NbWSe4 (Cm) by BEEF-vdW => formation energy from the elements -0.6 eV atom⁻¹
Sr2Cu2NiO2Se2 (I4/mmm) by r²SCAN => formation energy from the elements -1.5 eV atom⁻¹
Rb2KNaAu4Se2S2 (Imm2) by HSE06 => formation energy from the elements -0.8 eV atom⁻¹
K2CuAuO4 (Amm2) by MACE-MPA-0+D3(BJ) (machine-learned potential) => formation energy from the elements -1.0 eV atom⁻¹
CoPtGe (F-43m) by optB86b-vdW => formation energy from the elements -0.2 eV atom⁻¹
hexagonal NbRuPd (No. 194) by MACE-MPA-0 (machine-learned potential) => formation energy from the elements -0.2 eV atom⁻¹
VCrIr3Fe3 (P-6m2) by r²SCAN (remark: doubtful) => formation energy from the elements -0.2 eV atom⁻¹
tetragonal NiAuTe (No. 129) by MACE-MPA-0 (machine-learned potential) => formation energy from the elements 0.0 eV atom⁻¹
CsYSe2 (R-3m) by PET-OMAD-S (machine-learned potential) => formation energy from the elements -1.8 eV atom⁻¹
tetragonal CsCdAs (No. 129) by r²SCAN+SOC (remark: doubtful: it includes the strain energy of another functional's geometry) => formation energy from the elements -0.6 eV atom⁻¹
trigonal Hf2Ti2P (No. 164) by HSE06 => formation energy from the elements -0.4 eV atom⁻¹
orthorhombic SrCa2SSe2 (No. 71) by r²SCAN => formation energy from the elements -2.4 eV atom⁻¹
trigonal Ga3AlSb4 (No. 156) by PBEsol => formation energy from the elements -0.1 eV atom⁻¹
monoclinic YBiS2Se (No. 10) by r²SCAN+D3(BJ) => formation energy from the elements -1.4 eV atom⁻¹
monoclinic LiSeS7 (No. 8) by vdW-DF2 => formation energy from the elements -0.4 eV atom⁻¹
monoclinic Cs2Pb2STe2 (No. 12) by r²SCAN => formation energy from the elements -0.9 eV atom⁻¹